Relaxed structures from a DFT study of interstitial V at the 90° Shockley partial in Si (Fd-3m)

They can include metastable forms and reference structures, such as a clean host or a free molecule. Learned potentials proposed many of the starting structures, and made any amorphous part.

The defect in the dipole's cell (Si576V, net moment 1 μB), relaxed in r2SCAN:
577
Lattice="18.8433 -18.9121 -0.0004 21.0148 18.9121 -0.0003 0 0 15.3992" pbc="T T T"
Si 16.456 -12.991 0.038
Si 23.084 -12.995 0.044
Si 18.671 -12.205 0.035
Si 25.256 -12.163 0.04
Si 11.927 -9.854 0.026
Si 7.476 -6.66 0.045
Si 9.705 -5.79 0.043
Si 30.719 3.373 0.05
Si 30.711 5.791 0.036
Si 32.946 6.659 0.039
Si 26.252 9.062 0.005
Si 28.495 9.853 0.027
Si 15.161 12.188 0.009
Si 21.756 12.211 0.029
Si 17.339 13.008 0.024
Si 23.971 12.998 0.041
Si 21.013 -16.154 0.091
Si 16.558 -15.35 0.074
Si 9.696 -3.374 0.064
Si 31.751 -2.868 0.078
Si 5.073 -2.75 0.099
Si 35.361 2.756 0.08
Si 8.65 2.897 0.128
Si 4.345 3.566 0.097
Si 17.233 15.36 0.06
Si 23.877 15.357 0.079
Si 19.415 16.162 0.074
Si 4.752 -0.393 0.249
Si 37.95 -0.392 0.154
Si 2.498 0.403 0.174
Si 35.688 0.399 0.195
Si 31.239 -0.592 0.369
Si 9.097 0.62 0.528
Si 11.362 0.63 1.426
Si 29.021 -0.602 1.513
Si 15.734 -0.396 1.704
Si 26.42 -3.589 1.832
Si 13.144 -3.475 1.826
Si 19.884 -3.546 1.846
Si 28.635 -2.9 1.804
Si 15.442 -2.742 1.827
Si 22.117 -2.74 1.847
Si 22.354 -0.387 1.813
Si 17.992 0.396 1.78
Si 24.593 0.412 1.798
Si 18.278 2.745 1.828
Si 11.777 2.912 1.787
Si 13.99 3.598 1.809
Si 20.513 3.552 1.848
Si 14.053 5.936 1.848
Si 15.291 -9.842 1.925
Si 21.945 -9.846 1.921
Si 28.519 -9.8 1.874
Si 17.522 -9.058 1.917
Si 24.14 -9.04 1.915
Si 30.736 -6.794 1.877
Si 17.551 -6.695 1.88
Si 24.156 -6.697 1.88
Si 32.91 -5.97 1.942
Si 13.081 -5.856 1.879
Si 19.782 -5.905 1.878
Si 26.361 -5.927 1.862
Si 24.95 2.756 1.854
Si 27.249 3.511 1.878
Si 20.627 5.911 1.876
Si 27.327 5.883 1.906
Si 16.258 6.707 1.863
Si 22.86 6.702 1.891
Si 9.687 6.797 1.865
Si 16.28 9.052 1.893
Si 22.897 9.065 1.92
Si 11.904 9.804 1.874
Si 25.129 9.85 1.934
Si 18.477 9.855 1.91
Si 18.442 12.209 1.943
Si 17.702 -16.143 2.003
Si 19.898 -15.349 2.007
Si 13.09 -13.021 1.967
Si 19.789 -12.994 1.965
Si 15.317 -12.212 1.957
Si 21.986 -12.2 1.962
Si 10.813 -9.027 1.953
Si 10.825 -6.623 1.956
Si 6.32 -5.889 1.975
Si 32.848 -3.635 1.989
Si 6.25 -3.517 2.011
Si 34.984 -2.758 1.997
Si 8.469 -2.651 2.024
Si 31.952 2.654 1.998
Si 5.444 2.767 2.031
Si 34.179 3.519 1.992
Si 7.571 3.66 2.04
Si 7.51 5.991 1.971
Si 29.594 6.628 1.955
Si 29.609 9.032 1.954
Si 25.108 12.219 1.963
Si 20.641 13.003 1.956
Si 20.538 15.358 1.99
Si 22.736 16.15 2.007
Si 1.427 -0.401 2.086
Si 34.602 -0.412 2.131
Si 39.038 0.41 2.064
Si 5.821 0.421 2.197
Si 32.296 0.3 2.255
Si 8.095 -0.312 2.385
Si 12.369 -0.304 3.423
Si 28.043 0.311 3.524
Si 14.659 0.407 3.602
Si 12.022 -2.647 3.742
Si 19.062 -0.399 3.717
Si 25.743 -0.395 3.657
Si 21.312 0.41 3.745
Si 14.993 2.751 3.727
Si 10.774 3.758 3.738
Si 18.638 -9.842 3.847
Si 25.225 -9.824 3.843
Si 14.168 -9.049 3.846
Si 20.852 -9.049 3.841
Si 27.421 -9.048 3.8
Si 14.194 -6.669 3.808
Si 20.88 -6.691 3.806
Si 27.422 -6.728 3.788
Si 29.639 -6.047 3.785
Si 16.447 -5.903 3.8
Si 23.094 -5.887 3.801
Si 29.645 -3.742 3.75
Si 16.542 -3.54 3.759
Si 23.196 -3.531 3.77
Si 18.801 -2.751 3.766
Si 25.42 -2.739 3.753
Si 28.396 2.66 3.772
Si 21.598 2.761 3.773
Si 17.214 3.543 3.754
Si 23.861 3.551 3.786
Si 17.321 5.899 3.787
Si 23.966 5.914 3.814
Si 10.78 6.063 3.778
Si 12.999 6.74 3.779
Si 19.536 6.701 3.803
Si 26.219 6.687 3.834
Si 13.002 9.06 3.799
Si 19.57 9.059 3.832
Si 15.2 9.833 3.822
Si 21.786 9.851 3.847
Si 21.016 -16.152 3.938
Si 16.563 -15.347 3.92
Si 16.461 -12.988 3.886
Si 23.087 -12.991 3.893
Si 18.675 -12.201 3.883
Si 25.258 -12.158 3.889
Si 11.929 -9.85 3.876
Si 7.474 -6.656 3.897
Si 9.704 -5.789 3.893
Si 9.695 -3.373 3.915
Si 31.779 -2.886 3.936
Si 5.072 -2.751 3.947
Si 35.368 2.759 3.923
Si 30.733 3.381 3.897
Si 4.347 3.568 3.945
Si 30.72 5.796 3.887
Si 32.951 6.664 3.889
Si 26.252 9.064 3.859
Si 28.494 9.858 3.879
Si 15.172 12.165 3.854
Si 21.756 12.211 3.877
Si 17.345 13 3.872
Si 23.972 12.997 3.892
Si 17.253 15.352 3.908
Si 23.876 15.356 3.926
Si 19.429 16.16 3.92
Si 37.97 -0.392 3.984
Si 2.507 0.405 4.012
Si 35.716 0.404 4.012
Si 8.649 2.897 3.978
Si 4.756 -0.393 4.094
Si 31.332 -0.605 4.29
Si 9.092 0.619 4.38
Si 11.357 0.629 5.278
Si 29.096 -0.6 5.369
Si 15.731 -0.395 5.553
Si 22.426 -0.386 5.649
Si 17.988 0.398 5.628
Si 24.702 0.399 5.623
Si 11.775 2.911 5.638
Si 28.52 -9.795 5.722
Si 30.736 -6.777 5.72
Si 17.557 -6.69 5.729
Si 24.165 -6.69 5.729
Si 13.081 -5.855 5.728
Si 19.789 -5.899 5.726
Si 26.37 -5.916 5.709
Si 26.443 -3.576 5.682
Si 13.143 -3.474 5.676
Si 19.894 -3.54 5.691
Si 28.662 -2.885 5.661
Si 15.441 -2.741 5.677
Si 22.13 -2.734 5.689
Si 18.277 2.747 5.678
Si 24.978 2.748 5.7
Si 27.279 3.482 5.709
Si 13.988 3.599 5.66
Si 20.514 3.553 5.698
Si 14.052 5.938 5.7
Si 20.626 5.912 5.727
Si 27.34 5.862 5.746
Si 16.258 6.705 5.716
Si 22.86 6.703 5.741
Si 9.687 6.801 5.715
Si 16.282 9.048 5.747
Si 11.902 9.817 5.72
Si 17.709 -16.139 5.849
Si 13.101 -13.012 5.816
Si 19.793 -12.99 5.813
Si 15.326 -12.205 5.806
Si 21.99 -12.196 5.811
Si 15.297 -9.836 5.774
Si 21.949 -9.842 5.77
Si 17.527 -9.053 5.766
Si 10.814 -9.026 5.802
Si 24.145 -9.034 5.763
Si 10.825 -6.622 5.806
Si 32.927 -5.997 5.785
Si 6.319 -5.888 5.827
Si 32.887 -3.674 5.825
Si 35.01 -2.764 5.84
Si 31.979 2.664 5.841
Si 34.197 3.531 5.84
Si 7.51 5.993 5.82
Si 29.599 6.63 5.802
Si 29.61 9.034 5.803
Si 22.896 9.065 5.77
Si 25.128 9.848 5.787
Si 18.479 9.853 5.761
Si 18.446 12.206 5.792
Si 25.106 12.219 5.815
Si 20.644 13.002 5.806
Si 20.545 15.357 5.84
Si 19.903 -15.346 5.854
Si 6.246 -3.516 5.863
Si 8.466 -2.65 5.875
Si 1.444 -0.398 5.924
Si 39.065 0.416 5.892
Si 5.442 2.768 5.881
Si 7.569 3.661 5.89
Si 22.741 16.151 5.855
Si 34.694 -0.407 5.959
Si 5.812 0.421 6.049
Si 32.437 0.329 6.084
Si 8.089 -0.312 6.238
Si 12.367 -0.305 7.273
Si 28.119 0.314 7.416
Si 25.796 -0.398 7.535
Si 14.657 0.406 7.451
Si 27.423 -9.041 7.649
Si 27.426 -6.72 7.636
Si 29.641 -6.023 7.634
Si 16.449 -5.901 7.648
Si 23.097 -5.885 7.649
Si 29.682 -3.712 7.608
Si 16.546 -3.539 7.607
Si 23.198 -3.527 7.615
Si 18.806 -2.75 7.611
Si 25.42 -2.736 7.597
Si 12.02 -2.647 7.592
Si 19.076 -0.399 7.552
Si 21.334 0.407 7.568
Si 14.993 2.75 7.576
Si 28.417 2.667 7.628
Si 21.606 2.759 7.616
Si 17.213 3.543 7.604
Si 23.869 3.546 7.626
Si 10.773 3.76 7.588
Si 17.321 5.9 7.639
Si 10.78 6.065 7.627
Si 12.997 6.747 7.628
Si 13.001 9.069 7.646
Si 16.468 -12.982 7.735
Si 23.087 -12.991 7.743
Si 18.681 -12.197 7.733
Si 25.259 -12.156 7.738
Si 11.933 -9.847 7.725
Si 18.642 -9.838 7.696
Si 25.227 -9.821 7.693
Si 14.171 -9.046 7.695
Si 20.855 -9.046 7.69
Si 7.474 -6.659 7.747
Si 14.196 -6.666 7.657
Si 20.883 -6.688 7.654
Si 9.704 -5.79 7.744
Si 30.749 3.389 7.738
Si 30.728 5.8 7.731
Si 23.97 5.909 7.66
Si 19.535 6.702 7.653
Si 26.228 6.667 7.678
Si 32.959 6.668 7.737
Si 19.57 9.061 7.685
Si 26.256 9.051 7.707
Si 15.202 9.833 7.677
Si 21.785 9.853 7.698
Si 28.495 9.854 7.729
Si 15.177 12.163 7.71
Si 21.754 12.213 7.73
Si 17.351 12.998 7.722
Si 23.969 13 7.743
Si 21.013 -16.151 7.79
Si 16.575 -15.34 7.769
Si 9.693 -3.374 7.765
Si 31.839 -2.912 7.757
Si 5.07 -2.749 7.8
Si 38.027 -0.388 7.819
Si 35.806 0.42 7.832
Si 35.384 2.766 7.77
Si 8.648 2.898 7.828
Si 4.345 3.569 7.795
Si 17.262 15.347 7.759
Si 23.874 15.36 7.779
Si 19.438 16.16 7.769
Si 4.746 -0.392 7.949
Si 2.492 0.404 7.871
Si 31.489 -0.617 8.027
Si 9.091 0.619 8.23
Si 11.356 0.63 9.128
Si 29.354 -0.621 9.154
Si 15.736 -0.396 9.397
Si 26.402 -3.598 9.529
Si 13.144 -3.475 9.525
Si 19.893 -3.541 9.539
Si 28.598 -2.886 9.482
Si 15.443 -2.742 9.524
Si 22.129 -2.738 9.537
Si 22.407 -0.389 9.488
Si 17.995 0.396 9.466
Si 24.67 0.404 9.456
Si 18.28 2.746 9.524
Si 24.969 2.747 9.549
Si 11.775 2.911 9.487
Si 13.988 3.599 9.508
Si 20.516 3.551 9.541
Si 14.052 5.938 9.546
Si 15.299 -9.832 9.624
Si 21.943 -9.848 9.62
Si 28.52 -9.793 9.57
Si 17.529 -9.051 9.616
Si 24.137 -9.043 9.613
Si 30.742 -6.769 9.56
Si 17.557 -6.69 9.578
Si 24.152 -6.703 9.58
Si 32.933 -5.988 9.643
Si 13.082 -5.856 9.578
Si 19.788 -5.9 9.573
Si 26.353 -5.93 9.556
Si 27.274 3.464 9.562
Si 27.342 5.85 9.601
Si 20.628 5.91 9.574
Si 16.257 6.708 9.569
Si 22.861 6.701 9.586
Si 9.687 6.802 9.564
Si 16.281 9.052 9.603
Si 22.897 9.064 9.618
Si 11.902 9.821 9.572
Si 25.129 9.848 9.631
Si 18.477 9.856 9.614
Si 18.443 12.21 9.649
Si 17.703 -16.14 9.705
Si 19.899 -15.349 9.708
Si 13.11 -13.003 9.665
Si 19.79 -12.994 9.665
Si 15.333 -12.2 9.656
Si 21.986 -12.201 9.662
Si 10.814 -9.029 9.652
Si 10.825 -6.624 9.656
Si 6.318 -5.888 9.677
Si 32.885 -3.664 9.681
Si 6.246 -3.515 9.713
Si 35.017 -2.76 9.688
Si 8.466 -2.65 9.725
Si 32 2.674 9.67
Si 5.442 2.768 9.732
Si 34.208 3.543 9.688
Si 7.569 3.662 9.74
Si 7.51 5.994 9.669
Si 29.601 6.62 9.651
Si 29.611 9.027 9.653
Si 25.106 12.218 9.662
Si 20.641 13.005 9.66
Si 20.54 15.361 9.698
Si 22.737 16.153 9.711
Si 1.428 -0.397 9.792
Si 34.801 -0.395 9.765
Si 32.6 0.366 9.805
Si 39.04 0.413 9.773
Si 5.81 0.421 9.9
Si 8.088 -0.312 10.088
Si 12.371 -0.305 11.121
Si 14.663 0.406 11.297
Si 12.023 -2.647 11.441
V 29.483 -1.421 11.434
Si 19.066 -0.4 11.398
Si 25.673 -0.389 11.405
Si 27.925 0.332 11.4
Si 21.316 0.408 11.409
Si 14.995 2.75 11.424
Si 10.774 3.76 11.437
Si 18.636 -9.843 11.546
Si 25.223 -9.825 11.543
Si 14.168 -9.051 11.545
Si 20.849 -9.052 11.54
Si 27.422 -9.05 11.499
Si 14.194 -6.67 11.507
Si 20.874 -6.694 11.504
Si 27.402 -6.728 11.489
Si 29.638 -6.093 11.503
Si 16.447 -5.904 11.498
Si 23.086 -5.893 11.5
Si 29.653 -3.795 11.454
Si 16.544 -3.541 11.456
Si 23.187 -3.537 11.468
Si 18.804 -2.752 11.459
Si 25.403 -2.745 11.455
Si 28.389 2.657 11.508
Si 21.599 2.759 11.464
Si 17.216 3.541 11.452
Si 23.86 3.55 11.472
Si 17.322 5.898 11.488
Si 23.967 5.912 11.507
Si 10.78 6.065 11.477
Si 12.998 6.743 11.475
Si 19.537 6.701 11.502
Si 26.223 6.678 11.52
Si 13.003 9.064 11.494
Si 19.57 9.059 11.534
Si 15.199 9.84 11.533
Si 21.785 9.852 11.546
Si 21.012 -16.152 11.642
Si 16.564 -15.346 11.623
Si 16.462 -12.987 11.588
Si 23.085 -12.993 11.593
Si 18.675 -12.202 11.584
Si 25.258 -12.159 11.589
Si 11.929 -9.854 11.575
Si 7.475 -6.659 11.596
Si 9.705 -5.79 11.592
Si 9.695 -3.374 11.614
Si 31.813 -2.814 11.571
Si 35.369 2.765 11.628
Si 30.741 3.353 11.585
Si 4.345 3.567 11.646
Si 30.724 5.777 11.578
Si 32.953 6.658 11.586
Si 26.254 9.058 11.551
Si 28.495 9.854 11.577
Si 15.169 12.175 11.573
Si 21.754 12.212 11.58
Si 17.344 13.007 11.578
Si 23.97 12.999 11.592
Si 17.248 15.359 11.62
Si 23.874 15.358 11.63
Si 19.426 16.164 11.63
Si 5.07 -2.749 11.65
Si 31.58 -0.442 11.73
Si 37.975 -0.387 11.708
Si 2.492 0.403 11.727
Si 35.727 0.412 11.742
Si 8.649 2.898 11.677
Si 4.747 -0.393 11.801
Si 9.094 0.619 12.078
Si 11.361 0.63 12.976
Si 15.736 -0.396 13.248
Si 22.351 -0.389 13.348
Si 17.995 0.395 13.318
Si 24.587 0.418 13.32
Si 11.776 2.911 13.336
Si 28.518 -9.796 13.423
Si 30.743 -6.794 13.44
Si 17.551 -6.695 13.429
Si 24.135 -6.718 13.43
Si 26.334 -5.958 13.418
Si 13.082 -5.856 13.427
Si 19.782 -5.905 13.425
Si 26.38 -3.634 13.381
Si 13.145 -3.475 13.375
Si 19.884 -3.546 13.391
Si 28.564 -2.911 13.427
Si 15.444 -2.742 13.375
Si 22.116 -2.742 13.389
Si 18.279 2.744 13.374
Si 24.948 2.758 13.4
Si 27.246 3.505 13.413
Si 13.99 3.598 13.357
Si 20.514 3.551 13.392
Si 14.053 5.937 13.396
Si 20.628 5.91 13.423
Si 27.33 5.877 13.448
Si 16.259 6.706 13.418
Si 22.861 6.702 13.436
Si 9.687 6.799 13.414
Si 11.904 9.803 13.42
Si 13.094 -13.017 13.518
Si 19.786 -12.998 13.516
Si 15.321 -12.21 13.507
Si 21.982 -12.206 13.512
Si 21.936 -9.856 13.47
Si 15.293 -9.84 13.474
Si 17.523 -9.057 13.467
Si 24.129 -9.055 13.465
Si 10.814 -9.03 13.501
Si 10.825 -6.624 13.505
Si 6.32 -5.889 13.525
Si 32.906 -5.946 13.488
Si 32.822 -3.605 13.527
Si 34.973 -2.747 13.541
Si 28.932 -0.592 13.501
Si 31.961 2.669 13.548
Si 34.185 3.525 13.544
Si 7.509 5.992 13.52
Si 29.598 6.619 13.496
Si 29.611 9.026 13.5
Si 16.281 9.05 13.452
Si 22.897 9.064 13.467
Si 25.129 9.848 13.48
Si 18.477 9.856 13.463
Si 18.441 12.211 13.498
Si 25.107 12.218 13.511
Si 20.64 13.004 13.509
Si 20.538 15.36 13.548
Si 17.7 -16.143 13.557
Si 19.896 -15.352 13.558
Si 6.248 -3.516 13.562
Si 8.468 -2.65 13.574
Si 1.424 -0.399 13.645
Si 39.033 0.411 13.632
Si 5.443 2.767 13.582
Si 7.57 3.661 13.59
Si 22.736 16.152 13.562
Si 34.628 -0.398 13.678
Si 5.815 0.421 13.749
Si 32.335 0.322 13.786
Si 8.092 -0.312 13.936
Si 12.373 -0.305 14.971
Si 14.665 0.406 15.149
Si 25.588 -0.405 15.249
Si 27.797 0.394 15.237
Si 27.411 -6.741 15.341
Si 29.632 -6.073 15.348
Si 16.446 -5.905 15.349
Si 29.641 -3.775 15.309
Si 16.542 -3.541 15.308
Si 23.172 -3.543 15.321
Si 18.801 -2.753 15.313
Si 25.39 -2.762 15.305
Si 12.023 -2.647 15.291
Si 19.055 -0.4 15.259
Si 21.299 0.411 15.28
Si 14.995 2.75 15.275
Si 28.356 2.705 15.344
Si 21.593 2.761 15.319
Si 17.217 3.539 15.303
Si 23.853 3.555 15.33
Si 10.775 3.76 15.286
Si 17.323 5.895 15.337
Si 10.781 6.065 15.327
Si 13 6.741 15.326
Si 13.003 9.061 15.348
Si 18.633 -9.846 15.397
Si 25.22 -9.831 15.394
Si 14.166 -9.052 15.395
Si 20.847 -9.055 15.391
Si 27.416 -9.057 15.352
Si 14.193 -6.671 15.358
Si 20.87 -6.698 15.356
Si 23.081 -5.898 15.352
Si 23.964 5.916 15.361
Si 19.537 6.7 15.352
Si 26.218 6.685 15.378
Si 19.571 9.058 15.383
Si 15.194 9.849 15.374
Si 21.786 9.851 15.396
